Calculated properties

r²SCAN with HSE06's shift gives amorphous Ge50S50 (remark: a learned potential made the glass) a refractive index at a wavelength of 1550 nm of 3.261.
r²SCAN with HSE06's shift predicts that melt-quenched amorphous Ge0.45Se0.25Te0.18Si0.12 (remark: a learned potential made the glass) has a refractive index at a wavelength of 1550 nm of 3.936.